Task: estimate the optB88-vdW//r2SCAN+rVV10 result for the reaction O-H* + SiMe3(NEt2) → O-SiMe3* + HNEt2 (SiMe3(NEt2) = (diethylamino)trimethylsilane) on amorphous SiO2 with 4.1 OH per nm² (1.45 nm² cell) (remark: r2SCAN+rVV10 missed its lab check on barriers; one patch of a glass that a learned potential made; the reference surface relaxed to a lower form; the slab has a lower form).
Answer: TS energy relative to separated reactants -0.91 eV and greatest barrier out of a local minimum on the reaction path 0.64 eV

Q: What does r2SCAN+rVV10 give for the reaction O-H* + MoO2Cl2 → O-MoO2Cl* + HCl at a full inhibitor layer of hexanethiol (bound by HexSH + OH* → C6H13S* + H2O; 4.5 per nm²), less one molecule per cell, on a-Al2O3 slab with 7.2 surface OH per nm² (1.11 nm² cell) (remark: not checked against measurements; from a constrained structure, not a true saddle; one patch of a glass that a learned potential made; the slab has a lower form)?
A: The TS energy relative to separated reactants is 0.32 eV and the Ea from the adsorbed state is 0.87 eV.

Q: What does r2SCAN+rVV10 give for the reaction [C7H5O]* + Hf(NMe2)4 → NMe2* + [C7H5O]Hf(NMe2)3* (Hf(NMe2)4 = tetrakis(dimethylamido)hafnium) at a full inhibitor layer of benzaldehyde (bound by benzaldehyde → C7H5O* + ½ H2; 2.5 per nm²), less one molecule per cell, on bare ruthenium(0001) (1.57 nm² cell) (remark: not checked against measurements; from a constrained structure, not a true saddle; the true top may be higher)?
A: The TS energy relative to separated reactants is -0.94 eV.

Task: estimate the r2SCAN+rVV10 result for the reaction O-H* + Ru(EtCp)2 → O-Ru(EtCp)* + EtCpH (Ru(EtCp)2 = bis(ethylcyclopentadienyl)ruthenium) at a full inhibitor layer of (dimethylamino)trimethylsilane (bound by SiMe3(NMe2) + H* → SiC3H9* + C2H7N; 2.5 per nm²), less one molecule per cell, on OH-terminated disordered RuO2 layer on Ru(0001) at 3.8 OH/nm², modelling native ruthenium oxide (1.57 nm² cell) (remark: not checked against measurements; an unconfirmed saddle; its electronic state is in doubt; one patch of a glass that a learned potential made).
Answer: TS energy relative to separated reactants 1.71 eV, Ea from the adsorbed state 2.62 eV and increase in TS energy caused by the inhibitor, relative to the uninhibited surface, each at its best site 1.43 eV

Q: What does HSE06-D3(BJ)//r2SCAN+rVV10 give for the reaction N-H* + Ru(cymene)(chd) → N-Ru(cymene)(chd·H)* (Ru(cymene)(chd) = (1,3-cyclohexadiene)(p-cymene)ruthenium) at a full inhibitor layer of acetylacetone (enol) (bound by Hacac + NH2* → C5H7O2* + NH3; 3.4 per nm²), less one molecule per cell, on a-Si3N4 with 4.3 NH2/nm² and 4.3 NH/nm² (1.16 nm² cell) (remark: not checked against measurements; a higher saddle may lie on the way; a spectator ligand has slipped on or left its metal; from a constrained structure, not a true saddle; its edge-sharing tetrahedra may be unusually reactive; one patch of a glass that a learned potential made; the slab has a lower form)?
A: The TS energy relative to separated reactants is 4.11 eV and the increase in TS energy caused by the inhibitor, relative to the uninhibited surface, each at its best site is 3.47 eV.

Task: estimate the r2SCAN+rVV10 result for the reaction Si-O + NH3 → Si-NH2 + H-O of one molecule with one Si-O bond in phosphosilicate glass with one P to eight Si (modelled as Si32P4O74) (at one 1.61 Å bond picked as typical, with the attacked Si bonded to 4 O, and the leaving O to 2 Si at an angle of 156° to the bond) (remark: barely checked against measurements; the glass is a bond-switching model; probably about 0.2 eV too low, to judge by coupled cluster on molecules; the attacked bond doesn't fully break; a higher saddle may lie on the way).
Answer: transition state energy ETS (referenced to the free gas and pristine glass) 2.07 eV and activation energy relative to the molecule's lowest-energy state next to the bond 2.27 eV

Task: estimate the r2SCAN+rVV10 result for the reaction [CHO2]* + HfCp(NMe2)3 → NMe2* + [CHO2]Hf(C5H5)(NMe2)2* (HfCp(NMe2)3 = (cyclopentadienyl)tris(dimethylamido)hafnium) at a full inhibitor layer of HCOOH (bound by HCOOH → CHO2* + ½ H2; 6.7 per nm²) on bare Cu(111) (1.48 nm² cell) (remark: not checked against measurements; a lower path may exist; a surface atom is drawn up, over an unknown barrier; an unconfirmed saddle).
Answer: TS energy relative to separated reactants 0.85 eV and Ea from the adsorbed state 1.80 eV

Q: What does optB88-vdW//r2SCAN+rVV10 give for the reaction Mo(PhEt)2 → C16H19Mo* + H* (by C-H scission, on the surface's metal atoms; Mo(PhEt)2 = bis(ethylbenzene)molybdenum) at a full inhibitor layer of aniline (bound by aniline → C6H6N* + ½ H2; 4.5 per nm²), less one molecule per cell, on bare TiN(100) (1.78 nm² cell) (remark: not checked against measurements; a structure isn't fully relaxed; other bonds change too)?
A: The TS energy relative to separated reactants is 0.68 eV, the increase in TS energy caused by the inhibitor, relative to the uninhibited surface, each at its best site is 0.78 eV and the adsorbed-product state energy with respect to the isolated reactants is 0.52 eV.

Task: estimate the optB88-vdW//r2SCAN+rVV10 result for the reaction MoOCl4 → MoOCl3* + Cl* at a full inhibitor layer of ethanol (bound by EtOH → C2H5O* + ½ H2; 6.7 per nm²) on bare tungsten(110) (1.48 nm² cell) (remark: not checked against measurements; the top may be a constrained point on the way into the layer).
Answer: TS energy relative to separated reactants -0.15 eV

Q: What does rev-vdW-DF2//r2SCAN+rVV10 give for the reaction MoCl5 → MoCl4* + Cl* (with one of the surface's O pulled off it and onto the Mo) on amorphous TiO2 with 4.1 OH per nm² (1.46 nm² cell) (remark: r2SCAN+rVV10 missed its lab check on barriers; a higher saddle may lie on the way; one patch of a glass that a learned potential made; other bonds change too)?
A: The TS energy relative to separated reactants is -1.11 eV.

Q: What does r2SCAN+rVV10 give for the reaction Al-O + H2O → Al-OH + H-O of one molecule with one Al-O bond in amorphous-phase Al2SiO5 (at one 1.92 Å bond picked for a low transition state, with the attacked Al bonded to 5 O, and the leaving O to 3 Al at angles of 124° and 127° to the bond) (remark: barely checked against measurements; a learned potential made the glass; probably about 0.2 eV too low, to judge by coupled cluster on molecules; the search is unsure in glasses with a metal; a higher saddle may lie on the way)?
A: The transition state energy ETS (referenced to the free gas and pristine glass) is -1.19 eV and the activation energy relative to the molecule's lowest-energy state next to the bond is 0.55 eV.

Q: What does rev-vdW-DF2//r2SCAN+rVV10 give for the reaction O-H* + Ru(PhEt)(Et-chd) → O-Ru(PhEt)(Et-chd·H)* (Ru(PhEt)(Et-chd) = (1-ethyl-1,4-cyclohexadiene)(ethylbenzene)ruthenium) on model native oxide of Cu: Cu2O(100), bridging OH coverage 5.6 per nm² (1.43 nm² cell) (remark: r2SCAN+rVV10 missed its lab check on barriers; a lower path may exist)?
A: The TS energy relative to separated reactants is 0.71 eV.

Q: What does r2SCAN+rVV10 give for the reaction AcOH → OAc* + H* (by O-H scission, with further changes of bonds; AcOH = acetic acid) on bare C54-TiSi2(001) slab (1.57 nm² cell) (remark: this method missed its lab check on barriers; other bonds change too; the slab has a lower form)?
A: The TS energy relative to separated reactants is -1.36 eV.

Q: What does HSE06-D3(BJ)//r2SCAN+rVV10 give for the reaction Zr(NMe2)4 → ZrC8H24N4(H)* (in which the surface's O-H bond parts, with what it took from the surface in brackets; Zr(NMe2)4 = tetrakis(dimethylamido)zirconium) on a-HfO2 slab with 6.7 surface OH per nm² (1.19 nm² cell) (remark: r2SCAN+rVV10 missed its lab check on barriers; from a constrained structure, not a true saddle; one patch of a glass that a learned potential made)?
A: The TS energy relative to separated reactants is -2.45 eV.

Q: What does rev-vdW-DF2 on r2SCAN+rVV10 geometries give for the reaction B-O + NH3 → B-NH2 + H-O of one molecule with one B-O bond in BPSG with an atomic ratio B:P:Si = 3:2:14 (modeled as Si28B6P4O75) (at one 1.38 Å bond picked for a low transition state, with the attacked B bonded to 3 O, and the leaving O to 1 B and 1 P at an angle of 140° to the bond) (remark: barely checked against measurements; the glass is a bond-switching model; other bonds change too; probably about 0.2 eV too low, to judge by coupled cluster on molecules)?
A: The transition state energy ETS (referenced to the free gas and pristine glass) is 0.10 eV and the activation energy relative to the molecule's lowest-energy state next to the bond is 1.03 eV.

Task: estimate the HSE06-D3(BJ)//r2SCAN+rVV10 result for the reaction Si-H* + Hf(NMe2)4 → Si-Hf(NMe2)3* + HNMe2 (Hf(NMe2)4 = tetrakis(dimethylamido)hafnium) at a full inhibitor layer of butylphosphonic acid (bound by BuPO3H2 + H* → PC4H10O3* + H2; 5.1 per nm²), less one molecule per cell, on 2×1-reconstructed Si(100) with both atoms of each dimer terminated by one H apiece (1.18 nm² cell) (remark: not checked against measurements; a structure isn't fully relaxed; a surface atom is drawn up, over an unknown barrier; from a constrained structure, not a true saddle; its electronic state is in doubt; other bonds change too).
Answer: TS energy relative to separated reactants 6.86 eV and Ea from the adsorbed state 7.56 eV